First-principles data

Q: What does r²SCAN give for the Σ59 (553)[1-10] symmetric tilt grain boundary in diamond-cubic C?
A: The r_min(C–C) is 1.47 Å.

Task: estimate the r²SCAN result for the Σ3 (112)[1-10] symmetric tilt grain boundary in rock-salt TaC.
Answer: min. C-C interatomic distance, d_min 2.33 Å, closest C-Ta approach 2.08 Å and min. Ta-Ta interatomic distance, d_min 2.68 Å

Q: What does rev-vdW-DF2 give for the scandium carbide Sc4C3 [I-43d, #220]?
A: The d_min(C-C) is 3.354 Å, the d_min(C-Sc) is 2.250 Å and the d_min(Sc-Sc) is 2.950 Å.

Q: What does r²SCAN give for the (21-32) twin boundary in WC-type WC?
A: The min. C-C interatomic distance, d_min is 1.44 Å, the closest C-W approach is 2.10 Å and the min. W-W interatomic distance, d_min is 2.57 Å.